## HgSe2Sn in Pmmn, no. 59
r2SCAN+rVV10 results
reflectance at 589 nm: 46.32 %
refractive index at 589 nm: 4.603
refractive index at 193 nm: 1.528
extinction coefficient at 193 nm: 1.875